Calculated properties

| Crystal | Space group | Case | Functional | Remark | Ionization energy [eV] |
|---|---|---|---|---|---|
| Sr2Bi2S5 | P-3m1, #164 | (0001) slab | r2SCAN | - | 6.9 |
| ZnGeO3 (zinc metagermanate) | Pnma, #62 | (120) slab | r2SCAN | - | 7.4 |
| Ca3Ga2P4 | C2/c, #15 | (10-1) slab | r2SCAN+rVV10 | - | 4.2 |
| antifluorite sodium monoxide | - | (111) slab | r2SCAN+rVV10 | - | 3.2 |
| Mg4ZnO5 | I4/m, #87 | (310) slab | r2SCAN | - | 4.9 |
| SmLuO3 | Pnma, #62 | (100) slab | r2SCAN | 4f levels left out | 5.6 |
| MgZn3Te4 | P-4m2, #115 | (114) slab | r2SCAN+rVV10 | - | 5.5 |
| Cd4ZnTe5 | I-4, #82 | (210) slab | r2SCAN | - | 5.5 |
| monoclinic gallium sesquiselenide | - | (010) slab | r2SCAN | - | 5.7 |
| YCuO3 | Pnma, #62 | (100) slab | r2SCAN | - | 6.1 |
| CsCu3O2 | P-3m1, #164 | (0001) slab | r2SCAN | - | 2.1 |
| calcio-olivine (calcium orthosilicate) | - | (010) slab | r2SCAN | - | 4.5 |
| Li3FeN2 (lithium nitridoferrate(III)) | Ibam, #72 | (121) slab | r2SCAN | - | 2.8 |
| YSc3O6 | P2_1/m, #11 | (30-1) slab | r2SCAN+rVV10 | - | 6.2 |
| BiInO4 | Cmmm | (010) surface | r2SCAN+rVV10 | - | 7.8 |
| LaAuO2 | P6_3/mmc, #194 | (10-10) slab | r2SCAN | - | 5.2 |